Relaxed structures from a DFT study of N on Si's site near the interface of pseudomorphic Si0.75Ge0.25 on Si(001)

They can include metastable forms and reference structures, such as a clean host or a free molecule. Learned potentials proposed many of the starting structures, and made any amorphous part.

A periodic cell (Ge30NSi209, charge +1), relaxed in r2SCAN:
240
Lattice="12.174 0 0 0 12.174 0 0 0 32.9198" pbc="T T T"
Si 7.915 0.594 0.691
Si 11.564 1.85 0.696
Si 3.038 3.03 0.714
Si 6.682 4.283 0.693
Ge 10.345 5.47 0.719
Si 1.83 6.682 0.713
Si 5.472 7.923 0.71
Ge 9.123 9.131 0.717
Ge 0.63 10.306 0.695
Si 4.271 11.562 0.718
Ge 0.014 0.021 2.094
Si 3.661 1.212 2.086
Ge 7.311 2.438 2.088
Si 10.971 3.627 2.113
Si 2.409 4.846 2.069
Si 6.108 6.104 2.062
Si 9.751 7.303 2.125
Si 1.232 8.476 2.115
Si 4.859 9.734 2.093
Si 8.473 10.972 2.094
Ge 4.253 5.488 3.448
Si 7.913 6.7 3.447
Si 1.867 0.601 3.475
Si 5.473 1.79 3.47
Si 9.165 3.02 3.485
Si 0.607 4.265 3.471
Si 11.582 7.885 3.484
Si 3.044 9.127 3.474
Si 6.673 10.343 3.471
Ge 10.309 11.559 3.503
Si 7.295 8.504 4.805
Si 10.974 9.7 4.839
Si 2.47 10.965 4.835
Si 9.724 1.233 4.902
Ge 1.218 2.423 4.881
Ge 4.875 3.617 4.888
Ge 8.535 4.867 4.865
Si 0.006 6.067 4.868
Si 3.616 7.309 4.853
Si 6.093 12.168 4.85
Si 7.893 0.628 6.238
Si 1.827 6.668 6.237
Ge 5.483 7.865 6.225
Ge 9.136 9.068 6.215
Ge 0.624 10.353 6.231
Si 4.268 11.601 6.214
Si 11.541 1.811 6.278
Si 3.042 3.031 6.3
Si 6.713 4.239 6.278
Si 10.384 5.451 6.266
Si 3.673 1.205 7.642
Si 7.31 2.426 7.64
Si 10.963 3.632 7.65
Si 2.436 4.86 7.636
Si 6.083 6.032 7.65
Si 9.721 7.237 7.634
Si 1.212 8.484 7.593
Ge 4.889 9.772 7.615
Ge 8.541 10.961 7.629
Si 0.006 0.012 7.652
Si 1.842 0.607 9.001
Si 5.497 1.826 9.015
Si 9.134 3.017 9.015
Si 0.621 4.244 9.01
Si 4.265 5.408 9.014
Si 7.906 6.639 9.001
Ge 11.558 7.899 9.012
Ge 3.012 9.123 9.009
Si 6.716 10.34 9.023
Si 10.383 11.558 9.033
Ge 6.145 0 10.425
Si 9.737 1.191 10.381
Si 1.261 2.429 10.37
Si 4.863 3.603 10.422
Si 8.496 4.833 10.375
Si 0.03 6.055 10.387
Ge 3.669 7.247 10.413
Ge 7.316 8.496 10.409
Si 10.96 9.746 10.423
Si 2.387 10.964 10.387
Ge 11.595 1.778 11.746
Si 7.996 0.589 11.842
Si 3.036 2.987 11.807
Si 6.697 4.234 11.768
Ge 10.334 5.504 11.755
Si 1.82 6.638 11.784
Si 5.491 7.86 11.819
Si 9.15 9.15 11.804
Si 0.618 10.316 11.782
Ge 4.226 11.554 11.784
Si 7.318 2.425 13.14
Si 2.458 4.834 13.149
Si 1.259 8.484 13.116
Si 3.576 1.155 13.226
Ge 10.955 3.636 13.173
Si 6.114 6.048 13.165
Si 9.724 7.341 13.167
Ge 4.876 9.704 13.216
Si 8.596 10.933 13.24
Si 0.011 12.12 13.164
Ge 5.464 1.801 14.535
Si 9.091 3.055 14.536
Si 0.651 4.225 14.506
Si 4.28 5.453 14.517
Si 7.928 6.7 14.533
Ge 11.594 7.951 14.536
Si 1.765 0.452 14.621
Si 2.999 9.083 14.579
Si 6.741 10.345 14.569
Si 10.467 11.499 14.627
Ge 9.673 1.188 15.907
Ge 1.228 2.393 15.91
Si 4.873 3.664 15.915
Si 8.521 4.878 15.905
Ge 0.048 6.046 15.905
Si 3.71 7.278 15.888
Si 7.417 8.545 15.911
Si 5.989 12.108 15.928
Si 11.305 9.768 16.086
Si 2.153 10.729 16.064
N 0.717 10.025 17.033
Si 7.816 0.573 17.298
Si 11.518 1.858 17.273
Si 3.059 3.075 17.288
Si 6.696 4.275 17.27
Si 10.342 5.473 17.272
Si 1.877 6.751 17.266
Si 5.541 7.937 17.25
Si 9.288 9.164 17.284
Si 4.106 11.501 17.278
Si 1.154 8.752 18.328
Si 3.651 1.228 18.62
Si 7.283 2.44 18.631
Si 2.437 4.912 18.64
Si 6.09 6.105 18.626
Si 9.74 7.304 18.64
Si 4.875 9.742 18.626
Si 8.51 10.945 18.632
Si 10.937 3.679 18.68
Si 12.086 0.236 18.821
Si 11.603 8.018 19.868
Si 2.962 9.203 19.873
Si 1.859 0.638 20.02
Si 5.468 1.836 19.998
Si 9.103 3.056 20.001
Si 0.611 4.304 19.99
Si 4.26 5.508 19.99
Si 7.906 6.712 19.993
Si 6.69 10.349 19.997
Si 10.299 11.559 20.028
Si 4.863 3.675 21.349
Si 0.02 6.179 21.29
Si 3.588 7.361 21.282
Si 6.085 0.01 21.351
Si 9.731 1.263 21.379
Si 1.191 2.487 21.369
Si 8.509 4.894 21.358
Si 7.292 8.531 21.358
Si 10.959 9.74 21.354
Si 2.431 10.964 21.353
Si 7.902 0.613 22.724
Si 11.561 1.849 22.731
Si 3.047 3.059 22.716
Si 6.686 4.277 22.717
Si 10.362 5.529 22.668
Si 1.82 6.727 22.697
Si 5.431 7.942 22.674
Si 9.123 9.137 22.712
Si 0.604 10.365 22.715
Si 4.26 11.576 22.713
Si 12.171 0.015 24.083
Si 3.648 1.229 24.074
Si 7.302 2.454 24.077
Si 10.958 3.702 24.06
Si 2.42 4.895 24.063
Si 6.055 6.114 24.051
Si 9.734 7.317 24.073
Si 1.211 8.539 24.078
Si 4.861 9.75 24.073
Si 8.523 10.964 24.08
Si 1.825 0.623 25.441
Si 5.476 1.834 25.436
Si 9.132 3.069 25.426
Si 0.606 4.282 25.435
Si 4.25 5.489 25.429
Si 7.894 6.71 25.418
Si 11.559 7.926 25.438
Si 3.038 9.145 25.438
Si 6.691 10.353 25.434
Si 10.345 11.579 25.443
Si 6.083 0.007 26.797
Si 9.74 1.24 26.796
Si 1.214 2.452 26.798
Si 4.864 3.663 26.794
Si 8.505 4.885 26.791
Si 12.168 6.103 26.805
Si 3.643 7.314 26.796
Si 7.302 8.529 26.796
Si 10.954 9.751 26.804
Si 2.432 10.969 26.803
Si 7.91 0.62 28.156
Si 11.566 1.84 28.164
Si 3.042 3.053 28.161
Si 6.687 4.266 28.161
Si 10.336 5.484 28.157
Si 1.824 6.706 28.165
Si 5.475 7.914 28.154
Si 9.127 9.138 28.163
Si 0.609 10.356 28.164
Si 4.259 11.573 28.165
Si 0.002 0.009 29.524
Si 3.65 1.227 29.528
Si 7.295 2.438 29.526
Si 10.95 3.662 29.53
Si 2.434 4.879 29.525
Si 6.076 6.089 29.524
Si 9.731 7.307 29.522
Si 1.219 8.531 29.528
Si 4.87 9.739 29.517
Si 8.52 10.968 29.523
Si 1.827 0.612 30.892
Si 5.473 1.829 30.899
Si 9.122 3.041 30.889
Si 0.612 4.268 30.889
Si 4.255 5.482 30.897
Si 7.902 6.698 30.882
Si 11.562 7.909 30.878
Si 3.054 9.128 30.889
Si 6.692 10.351 30.883
Si 10.351 11.575 30.884
Si 8.495 4.866 32.239
Si 0.018 6.098 32.248
Si 7.276 8.517 32.242
Si 10.953 9.736 32.223
Si 2.472 10.962 32.242
Si 9.741 1.218 32.26
Si 1.218 2.439 32.255
Si 4.856 3.654 32.265
Si 3.65 7.305 32.269
Si 6.085 12.171 32.258

A periodic cell (Ge30NSi209, charge +1), relaxed in r2SCAN:
240
Lattice="12.174 0 0 0 12.174 0 0 0 32.9198" pbc="T T T"
Si 7.914 0.601 0.689
Si 11.563 1.857 0.695
Si 3.039 3.037 0.713
Si 6.681 4.29 0.692
Ge 10.344 5.478 0.719
Si 1.83 6.689 0.713
Si 5.472 7.931 0.709
Ge 9.121 9.137 0.716
Ge 0.628 10.313 0.694
Si 4.27 11.569 0.717
Ge 0.016 0.03 2.093
Si 3.664 1.22 2.086
Ge 7.314 2.446 2.087
Si 10.973 3.635 2.113
Si 2.411 4.854 2.068
Si 6.11 6.112 2.061
Si 9.753 7.312 2.125
Si 1.233 8.485 2.114
Si 4.861 9.744 2.094
Si 8.475 10.98 2.093
Ge 4.257 5.497 3.449
Si 7.917 6.71 3.449
Si 1.871 0.61 3.475
Si 5.478 1.798 3.47
Si 9.168 3.029 3.486
Si 0.613 4.273 3.471
Si 11.586 7.895 3.485
Si 3.047 9.136 3.476
Si 6.677 10.354 3.474
Ge 10.312 11.568 3.503
Si 7.301 8.515 4.807
Si 10.979 9.711 4.84
Si 2.476 10.976 4.837
Si 6.098 0.007 4.856
Si 9.729 1.244 4.905
Ge 1.226 2.433 4.885
Ge 4.882 3.627 4.89
Ge 8.54 4.877 4.868
Si 0.012 6.076 4.868
Si 3.621 7.319 4.855
Si 7.902 0.641 6.244
Si 1.834 6.677 6.239
Ge 5.489 7.876 6.228
Ge 9.144 9.081 6.216
Ge 0.631 10.364 6.233
Si 4.274 11.612 6.218
Si 11.55 1.819 6.281
Si 3.054 3.038 6.305
Si 6.72 4.248 6.284
Si 10.394 5.459 6.266
Si 2.443 4.87 7.64
Si 9.734 7.247 7.63
Si 1.223 8.497 7.596
Ge 4.899 9.785 7.619
Ge 8.551 10.975 7.635
Si 0.017 0.024 7.659
Si 3.687 1.217 7.654
Si 7.318 2.439 7.652
Si 10.973 3.642 7.655
Si 6.087 6.045 7.655
Si 1.855 0.619 9.009
Si 5.513 1.832 9.032
Si 9.152 3.019 9.025
Si 0.633 4.245 9.016
Si 4.268 5.415 9.021
Si 7.923 6.648 8.994
Ge 11.569 7.913 9.012
Ge 3.025 9.135 9.013
Si 6.727 10.354 9.028
Si 10.396 11.567 9.04
Si 9.752 1.196 10.4
Si 1.269 2.437 10.39
Si 4.865 3.615 10.432
Si 8.497 4.842 10.371
Si 0.042 6.07 10.386
Ge 3.68 7.264 10.424
Ge 7.34 8.507 10.399
Si 10.976 9.757 10.431
Si 2.409 10.98 10.394
Ge 6.172 0.008 10.45
Ge 10.356 5.485 11.743
Ge 11.612 1.769 11.771
Si 3.046 2.987 11.826
Si 6.705 4.24 11.765
Si 1.825 6.637 11.793
Si 5.528 7.856 11.805
Si 9.168 9.165 11.81
Si 0.637 10.339 11.782
Ge 4.249 11.561 11.799
Si 8.035 0.579 11.879
Si 7.32 2.433 13.134
Si 1.283 8.522 13.124
Ge 10.956 3.643 13.188
Si 2.463 4.847 13.169
Si 6.133 6.053 13.17
Si 9.715 7.338 13.155
Ge 4.943 9.7 13.197
Si 0.043 12.12 13.208
Si 3.586 1.159 13.253
Si 8.666 10.931 13.301
Ge 5.485 1.796 14.543
Si 9.077 3.071 14.529
Si 0.653 4.225 14.515
Si 4.308 5.439 14.52
Si 7.94 6.711 14.55
Ge 11.61 7.895 14.466
Si 3.086 9.048 14.536
Si 6.787 10.346 14.584
Si 1.797 0.432 14.663
Si 10.562 11.473 14.731
Ge 9.67 1.233 15.908
Ge 1.19 2.389 15.948
Si 4.876 3.649 15.924
Si 8.523 4.89 15.918
Ge 0.042 6.081 15.941
Si 3.764 7.262 15.889
Si 7.498 8.577 15.941
Si 6.027 12.108 15.935
Si 2.284 10.652 16.04
Si 11.485 10.462 16.801
N 0.974 9.784 16.944
Si 7.832 0.579 17.31
Si 11.458 1.932 17.319
Si 3.064 3.024 17.289
Si 6.698 4.27 17.277
Si 10.322 5.518 17.295
Si 1.943 6.663 17.265
Si 5.599 7.938 17.259
Si 9.386 9.243 17.332
Si 4.167 11.478 17.275
Si 1.268 8.641 18.324
Si 11.894 0.012 18.532
Si 3.602 1.164 18.618
Si 7.264 2.438 18.643
Si 6.103 6.101 18.636
Si 4.889 9.721 18.64
Si 10.904 3.732 18.681
Si 2.453 4.845 18.651
Si 9.756 7.353 18.655
Si 8.475 10.967 18.688
Si 1.695 0.535 19.861
Si 11.644 8.025 19.861
Si 2.995 9.156 19.897
Si 5.428 1.812 19.988
Si 9.083 3.067 20.016
Si 0.599 4.289 19.993
Si 4.268 5.487 19.994
Si 7.915 6.725 19.999
Si 6.665 10.346 20.025
Si 10.243 11.631 20.067
Si 1.163 2.396 21.284
Si 4.849 3.652 21.35
Si 0.026 6.175 21.288
Si 3.604 7.332 21.301
Si 10.949 9.769 21.321
Si 2.389 10.963 21.293
Si 6.059 0.013 21.365
Si 9.68 1.274 21.415
Si 8.499 4.902 21.364
Si 7.288 8.531 21.372
Si 7.865 0.63 22.747
Si 11.549 1.848 22.717
Si 2.998 3.025 22.668
Si 6.671 4.274 22.717
Si 10.361 5.532 22.668
Si 1.818 6.718 22.703
Si 5.434 7.932 22.689
Si 9.133 9.142 22.702
Si 0.592 10.362 22.696
Si 4.212 11.575 22.685
Si 2.406 4.866 24.041
Si 12.159 0.013 24.068
Si 3.621 1.226 24.058
Si 7.274 2.46 24.095
Si 10.956 3.698 24.05
Si 6.047 6.105 24.06
Si 9.729 7.321 24.068
Si 1.2 8.54 24.067
Si 4.836 9.756 24.056
Si 8.511 10.967 24.072
Si 1.807 0.622 25.434
Si 5.445 1.837 25.435
Si 9.126 3.07 25.42
Si 0.597 4.281 25.432
Si 4.231 5.477 25.419
Si 7.891 6.708 25.416
Si 11.553 7.927 25.434
Si 3.024 9.144 25.432
Si 6.674 10.355 25.42
Si 10.336 11.58 25.435
Si 6.069 0.008 26.788
Si 9.732 1.241 26.79
Si 1.203 2.452 26.795
Si 4.845 3.663 26.796
Si 8.503 4.885 26.789
Si 12.162 6.103 26.799
Si 3.631 7.309 26.784
Si 7.288 8.531 26.786
Si 10.945 9.753 26.798
Si 2.422 10.971 26.796
Si 7.9 0.622 28.148
Si 5.464 7.913 28.145
Si 11.556 1.842 28.162
Si 3.029 3.056 28.164
Si 6.679 4.266 28.154
Si 10.332 5.487 28.155
Si 1.816 6.709 28.161
Si 9.116 9.142 28.154
Si 0.6 10.359 28.16
Si 4.249 11.574 28.16
Si 12.171 0.013 29.521
Si 3.644 1.229 29.526
Si 7.29 2.441 29.521
Si 10.946 3.666 29.529
Si 2.426 4.884 29.525
Si 6.07 6.091 29.517
Si 9.724 7.313 29.517
Si 1.213 8.535 29.525
Si 4.864 9.74 29.511
Si 8.513 10.972 29.516
Si 1.823 0.616 30.891
Si 5.469 1.833 30.895
Si 9.117 3.046 30.886
Si 0.607 4.273 30.889
Si 4.252 5.487 30.895
Si 7.897 6.702 30.878
Si 11.557 7.915 30.875
Si 3.049 9.132 30.886
Si 6.686 10.355 30.878
Si 10.344 11.58 30.879
Si 8.493 4.872 32.237
Si 0.015 6.105 32.247
Si 7.273 8.523 32.239
Si 10.949 9.743 32.22
Si 2.47 10.967 32.241
Si 6.083 0.002 32.255
Si 9.739 1.224 32.257
Si 1.217 2.445 32.254
Si 4.855 3.66 32.262
Si 3.648 7.311 32.267

A periodic cell (Ge30NSi209, charge +1), relaxed in r2SCAN:
240
Lattice="12.174 0 0 0 12.174 0 0 0 32.9198" pbc="T T T"
Si 7.914 0.595 0.69
Si 11.563 1.85 0.695
Si 3.036 3.03 0.713
Si 6.679 4.282 0.691
Ge 10.343 5.47 0.713
Si 1.828 6.681 0.709
Si 5.469 7.922 0.709
Ge 9.12 9.13 0.715
Ge 0.628 10.306 0.693
Si 4.268 11.562 0.719
Ge 0.016 0.024 2.094
Si 3.661 1.216 2.087
Ge 7.311 2.442 2.088
Si 10.969 3.632 2.11
Si 2.406 4.85 2.068
Si 6.107 6.106 2.059
Si 9.753 7.306 2.122
Si 1.233 8.479 2.112
Si 4.861 9.738 2.095
Si 8.476 10.977 2.092
Ge 4.25 5.5 3.445
Si 7.912 6.711 3.443
Si 1.866 0.613 3.477
Si 5.471 1.802 3.47
Si 9.163 3.032 3.485
Si 0.601 4.279 3.469
Si 11.582 7.897 3.482
Si 3.042 9.137 3.474
Si 6.675 10.359 3.471
Ge 10.308 11.571 3.505
Si 7.3 8.519 4.798
Si 10.978 9.714 4.838
Si 2.474 10.978 4.836
Si 6.098 0.014 4.854
Si 9.727 1.25 4.906
Ge 1.215 2.442 4.881
Ge 4.873 3.634 4.888
Ge 8.534 4.882 4.865
Si 0.003 6.084 4.87
Si 3.616 7.321 4.854
Si 7.896 0.657 6.245
Si 1.822 6.691 6.239
Ge 5.486 7.892 6.217
Ge 9.137 9.088 6.212
Ge 0.625 10.375 6.232
Si 4.271 11.623 6.214
Si 11.54 1.838 6.285
Si 3.035 3.063 6.298
Si 6.708 4.265 6.278
Si 10.377 5.481 6.269
Si 3.669 1.237 7.631
Si 2.434 4.891 7.646
Si 6.085 6.066 7.646
Si 9.716 7.265 7.646
Si 1.215 8.509 7.598
Ge 4.893 9.793 7.614
Ge 8.543 10.982 7.626
Si 0.011 0.038 7.655
Si 7.316 2.462 7.65
Si 10.964 3.668 7.656
Si 1.848 0.642 9.001
Si 5.484 1.874 9.001
Si 9.136 3.081 9.031
Si 0.611 4.29 9.025
Si 4.265 5.471 9.011
Si 7.895 6.676 9.014
Ge 11.557 7.932 9.016
Ge 3.015 9.158 9.01
Si 6.72 10.364 9.024
Si 10.381 11.584 9.027
Ge 6.114 0.03 10.397
Si 9.73 1.224 10.365
Si 1.273 2.468 10.367
Si 4.882 3.67 10.398
Si 8.515 4.899 10.42
Si 0.037 6.105 10.415
Ge 3.666 7.298 10.435
Ge 7.298 8.523 10.436
Si 10.959 9.778 10.428
Si 2.395 10.998 10.388
Ge 11.576 1.836 11.725
Si 7.952 0.666 11.786
Si 3.057 3.085 11.767
Si 6.695 4.298 11.78
Ge 10.352 5.606 11.819
Si 1.815 6.715 11.818
Si 9.151 9.172 11.806
Si 0.621 10.356 11.775
Ge 4.226 11.586 11.797
Si 5.463 7.923 11.866
Si 3.62 1.267 13.149
Si 7.316 2.47 13.14
Ge 10.961 3.673 13.178
Si 2.471 4.901 13.15
Si 6.115 6.104 13.194
Si 1.26 8.564 13.172
Si 8.502 10.973 13.156
Si 0.026 12.153 13.154
Si 9.774 7.451 13.292
Ge 4.821 9.753 13.303
Si 10.321 11.666 14.417
Si 1.815 0.642 14.506
Ge 5.47 1.848 14.536
Si 9.095 3.086 14.525
Si 0.652 4.297 14.486
Si 4.272 5.522 14.547
Si 7.941 6.735 14.563
Si 6.739 10.366 14.594
Ge 11.66 8.171 14.717
Si 2.912 9.199 14.706
Ge 9.695 1.197 15.927
Ge 1.219 2.477 15.898
Si 4.872 3.702 15.925
Si 8.526 4.889 15.925
Ge 0.043 6.072 15.916
Si 3.686 7.335 15.944
Si 6.017 12.149 15.931
Si 7.483 8.579 15.953
Si 2.139 11.082 16.049
Si 11.813 9.505 16.844
N 0.569 11.033 16.959
Si 7.834 0.579 17.309
Si 11.544 1.88 17.274
Si 3.083 3.025 17.291
Si 6.699 4.276 17.282
Si 10.341 5.486 17.292
Si 1.902 6.593 17.309
Si 5.567 7.952 17.268
Si 9.384 9.208 17.345
Si 4.148 11.544 17.275
Si 0.103 12.109 18.342
Si 1.021 8.349 18.541
Si 3.685 1.206 18.648
Si 7.3 2.439 18.641
Si 6.075 6.094 18.637
Si 4.821 9.728 18.616
Si 10.943 3.667 18.659
Si 2.457 4.795 18.678
Si 9.712 7.275 18.685
Si 8.521 10.945 18.66
Si 1.811 0.551 19.903
Si 2.908 9.117 19.87
Si 10.457 11.51 19.866
Si 5.492 1.823 20.011
Si 9.13 3.02 20.002
Si 0.605 4.227 20.011
Si 4.262 5.467 20.007
Si 7.88 6.67 20.015
Si 6.662 10.326 19.986
Si 11.528 7.791 20.066
Si 9.806 1.157 21.287
Si 1.198 2.365 21.314
Si 3.582 7.314 21.297
Si 10.964 9.704 21.321
Si 2.411 10.924 21.301
Si 4.871 3.64 21.368
Si 8.512 4.839 21.369
Si 12.166 6.006 21.421
Si 7.278 8.507 21.356
Si 6.093 12.155 21.352
Si 7.954 0.569 22.671
Si 11.567 1.793 22.708
Si 3.026 3.001 22.686
Si 6.691 4.237 22.73
Si 10.325 5.432 22.748
Si 1.822 6.671 22.727
Si 5.426 7.905 22.681
Si 9.126 9.118 22.693
Si 0.602 10.323 22.696
Si 4.243 11.537 22.68
Si 3.643 1.185 24.055
Si 7.325 2.393 24.053
Si 10.948 3.607 24.089
Si 2.429 4.83 24.065
Si 6.06 6.079 24.057
Si 9.73 7.291 24.069
Si 1.208 8.505 24.073
Si 4.851 9.723 24.062
Si 8.525 10.934 24.069
Si 12.171 12.143 24.071
Si 1.822 0.588 25.431
Si 5.482 1.791 25.409
Si 9.123 3.008 25.445
Si 0.603 4.239 25.436
Si 4.252 5.448 25.428
Si 7.894 6.687 25.421
Si 11.555 7.897 25.435
Si 3.034 9.115 25.433
Si 6.686 10.329 25.421
Si 10.345 11.544 25.438
Si 9.736 1.192 26.811
Si 1.217 2.416 26.798
Si 4.875 3.621 26.781
Si 8.509 4.853 26.785
Si 12.166 6.069 26.796
Si 3.643 7.282 26.787
Si 7.296 8.508 26.792
Si 10.952 9.722 26.803
Si 2.43 10.941 26.799
Si 6.081 12.151 26.791
Si 5.47 7.894 28.149
Si 7.902 0.588 28.162
Si 11.565 1.813 28.166
Si 3.049 3.026 28.153
Si 6.689 4.24 28.155
Si 10.335 5.461 28.152
Si 1.821 6.683 28.156
Si 9.121 9.118 28.16
Si 0.606 10.335 28.162
Si 4.256 11.551 28.161
Si 3.652 1.207 29.526
Si 7.297 2.418 29.525
Si 10.952 3.642 29.527
Si 2.438 4.858 29.515
Si 6.075 6.069 29.516
Si 9.729 7.287 29.516
Si 1.218 8.511 29.523
Si 4.868 9.72 29.515
Si 8.516 10.944 29.529
Si 0.003 12.162 29.526
Si 1.827 0.6 30.891
Si 5.472 1.818 30.898
Si 9.122 3.029 30.887
Si 0.614 4.255 30.882
Si 4.254 5.471 30.892
Si 7.898 6.685 30.877
Si 11.559 7.898 30.872
Si 3.05 9.116 30.886
Si 6.686 10.337 30.886
Si 10.348 11.563 30.884
Si 8.494 4.858 32.236
Si 0.019 6.089 32.242
Si 7.274 8.505 32.241
Si 10.952 9.727 32.221
Si 2.473 10.953 32.241
Si 9.742 1.211 32.26
Si 1.219 2.431 32.253
Si 4.856 3.647 32.262
Si 3.65 7.297 32.265
Si 6.085 12.163 32.258
